Computed values

In experiments on unstrained SiC (2H, P63mc), the band gap is 3.2 eV. With GGA-PBEsol, we obtain for wurtzite SiC (under -0.5% of biaxial strain in the (0001) plane) a calculated largest gap near E$_{F}$ of 2.051 eV and a calculated energy gap between occupied and unoccupied states of 2.051 eV.
With GGA-PBEsol, we obtain for InAgS$_{2}$(100) (space group Pna2$_{1}$, orthorhombic) (10.5 Å film) a CBM depth below vacuum of 4.89 eV.